Calculated properties

crystal	symmetry	method	result	measured
PbI2	I4/mcm	GGA-PBE	computed lowest direct bandgap 1.02 eV	PbI2 (hexagonal, P-3m1): band gap = 2.3 eV (300 K, direct)
La2NCl3	Ibam	r²SCANh	magnetic moment per atom 0.00 μB per atom	-
elpasolite Rb₂NaYF₆	-	r²SCAN	computed lowest direct bandgap 7.60 eV	-
trigonal EuAc₃O₄S₂	P3m1	the free ion's multiplets	theoretical free-ion effective moment per f ion at room temperature 3.1 Bohr magnetons	-